Calculated properties

Crystal & Case & Theory & Remark & κ$_L$ (300 K, defect IFC perturbation only) [W m-1 K-1] \\
\hline
3C-SiC & Cu-on-Si substitution, charge -1, 2 unpaired electrons, no free-carrier scattering, 1e20 defects/cm³ & HSE06 (partly with r2SCAN force constants) + T-matrix and Boltzmann transport & the same calculation in r2SCAN missed its lab check on dopants that give free carriers; the defect's scattering is probably a little low; leaves out scattering by the defect's spin or reorientation; may not be converged in the phonon mesh; rough, as its electronic state depends on the k-points & 155 \\